compound, system, theory, remark, result
"amorphous multicomponent oxide with In, Ga and Zn cations in a mole ratio of 5:1:6", "O atom (bonded to 1 In and 3 Zn at 2.01 to 2.21 Å), quenched sample no. 7, free of defects", r²SCAN with semicore states, such values missed their lab check; a learned potential made the glass, ¹⁷O C_Q -1.93 MHz
amorphous indium-zinc oxide (5:1 In:Zn), "O atom (bonded to 4 In; 2.55 Å from the defect) at an O vacancy holding two H (charge 0; as two H on metals; the missing O was bonded to 2 In and 1 Zn; nearest metals Zn at 1.9 Å, In at 2.2 Å, In at 2.4 Å, Zn at 3.2 Å and In at 3.4 Å)", HSE06 on r²SCAN geometries, such values missed their lab check; a learned potential made the glass; the structure isn't a minimum in HSE06, ¹⁷O C_Q -3.65 MHz
amorphous gallium-zinc oxide (1:5 Ga:Zn), "O atom (bonded to 1 Ga and 3 Zn; 2.81 Å from the defect) at an O vacancy holding two H (charge 0; as two H on metals; the missing O was bonded to 4 Zn; nearest metals Zn at 2.0 Å, Zn at 2.1 Å, Zn at 2.4 Å, Zn at 2.8 Å and Zn at 2.9 Å)", LAK on r²SCAN geometries, such values missed their lab check; a learned potential made the glass; includes a lasting rearrangement of the glass, ¹⁷O C_Q 3.82 MHz
"amorphous multicomponent oxide with In, Ga and Zn cations in a mole ratio of 3:2:1", "O atom (bonded to 1 In, 1 Ga and 1 Zn; 2.57 Å from the defect) at an O vacancy holding one H (charge -1; as H on metal; the missing O was bonded to 1 In and 2 Ga; nearest metals Ga at 1.8 Å, In at 2.4 Å, Ga at 2.8 Å, In at 3.4 Å and Ga at 3.5 Å)", LAK on r²SCAN geometries, "such values missed their lab check; a learned potential made the glass; it may ionize in a larger cell; metals trap two of the electrons, and in HSE06 such forms are almost never as stable as charge +1", ¹⁷O C_Q 6.09 MHz
amorphous indium-zinc oxide (2:1 In:Zn), "O atom (neighbours Zn at 1.98 Å (which has 4 O), In at 2.17 Å (5 O), In at 2.21 Å (6 O), In at 2.32 Å (6 O); 2.87 Å from the defect) at interstitial H (charge -1; as H on metal; nearest metals In at 1.8 Å, Zn at 2.2 Å, Zn at 2.5 Å, In at 2.7 Å and In at 3.0 Å)", HSE06 on r²SCAN geometries, "such values missed their lab check; a learned potential made the glass; usually not the lowest form at this charge; includes a lasting rearrangement of the glass; the sign means little, as η is near 1", ¹⁷O C_Q -2.34 MHz; EFG asymmetry parameter η 0.90
amorphous gallium-zinc oxide (2:1 Ga:Zn), "O atom (bonded to 3 Ga at 1.86 to 1.91 Å), quenched sample no. 4, free of defects", LAK on r²SCAN geometries, such values missed their lab check; a learned potential made the glass, ¹⁷O C_Q 3.70 MHz
amorphous In-Ga-Zn oxide (In:Ga:Zn = 4:2:3), "O atom (neighbours Ga at 1.90 Å (which has 4 O), Zn at 2.06 Å (4 O), In at 2.10 Å (4 O), In at 2.29 Å (5 O); 2.2 Å from the defect) at an O vacancy (charge +2; the missing O was bonded to 2 In, 1 Ga and 1 Zn; nearest metals In at 2.1 Å, Zn at 2.3 Å, Ga at 2.5 Å, In at 2.7 Å and In at 3.4 Å)", HSE06 on r²SCAN geometries, such values missed their lab check; a learned potential made the glass, ¹⁷O C_Q 2.07 MHz; EFG asymmetry parameter η 0.26
amorphous indium-zinc oxide (1:2 In:Zn), "O atom (bonded to 1 In and 3 Zn; 2.64 Å from the defect) at interstitial H (charge -1; as H on metal; nearest metals In at 1.8 Å, Zn at 1.9 Å, Zn at 2.1 Å, In at 2.9 Å and In at 2.9 Å)", LAK on r²SCAN geometries, such values missed their lab check; a learned potential made the glass; usually not the lowest form at this charge, ¹⁷O C_Q 0.95 MHz
amorphous gallium-zinc oxide (5:1 Ga:Zn), "O atom (bonded to 2 Ga and 2 Zn; 3.36 Å from the defect) at interstitial H (charge -1; as a hydroxyl; nearest metals Ga at 2.3 Å, Zn at 2.4 Å, Ga at 2.6 Å, Ga at 3.1 Å and Zn at 3.2 Å)", LAK on r²SCAN geometries, such values missed their lab check; a learned potential made the glass; metals trap two of the electrons, ¹⁷O C_Q 2.47 MHz
amorphous In-Ga oxide (In:Ga = 2:1), "O atom (bonded to 4 In; 3.05 Å from the defect) at interstitial H (charge -1; as a hydroxyl; nearest metals In at 2.6 Å, In at 2.6 Å, Ga at 2.8 Å, Ga at 2.9 Å and In at 2.9 Å)", HSE06 on r²SCAN geometries, "such values missed their lab check; a learned potential made the glass; it may ionize in a larger cell; metals trap two of the electrons, and in HSE06 such forms are almost never as stable as charge +1; includes a lasting rearrangement of the glass", ¹⁷O C_Q 1.93 MHz
amorphous indium-zinc oxide (1:5 In:Zn), "O atom (bonded to 4 Zn; 1.67 Å from the defect) at interstitial H (charge +1; as a hydroxyl; nearest metals Zn at 2.3 Å, Zn at 2.4 Å, Zn at 2.5 Å, Zn at 2.5 Å and Zn at 2.8 Å)", LAK on r²SCAN geometries, such values missed their lab check; a learned potential made the glass, ¹⁷O C_Q 2.81 MHz
amorphous indium-gallium oxide (1:5 In:Ga), "O atom (bonded to 2 In and 2 Ga at 1.83 to 2.27 Å), quenched sample no. 5, free of defects", LAK on r²SCAN geometries, such values missed their lab check; a learned potential made the glass, ¹⁷O C_Q -2.75 MHz